Calculated properties

a-InGaZnO₄ (low density, 5.53 g/cc), Ga atom (with a share of the trapped electrons; neighbours O at 1.87, 1.92 and 1.93 Å; nearest metal Zn at 2.34 Å; 3.14 Å from the defect) at interstitial H (charge -1; as a hydroxyl; nearest metals In at 2.5 Å, Ga at 2.6 Å, In at 2.8 Å, In at 2.8 Å and Zn at 2.9 Å) by HSE06 ΔSCF on r2SCAN geometries (remark: not checked against measurements; a learned potential made the glass; it may ionize in a larger cell; metals trap two of the electrons, and in HSE06 such forms are almost never as stable as charge +1; without the cell's charged background, about 0.2 eV higher per unit of positive charge) -> Ga 2p core-level shift (CLS) from the mean Ga binding energy in the pristine film -0.83 eV